Task: estimate the DFT-PBEsol result for MnAlIn (#74) (remark: not the ground state).
Answer: E$_{mix}$ (ref. MnAl$_2$ and MnIn$_2$, both P4/mmm) 66.43 meV atom⁻¹, Hill-averaged Poisson ratio 0.198, longitudinal wave velocity of the polycrystalline aggregate 5.258 km/s, aggregate shear-wave velocity V$_S$ 3.226 km/s and θ$_D$ from the mean sound velocity 405.2 K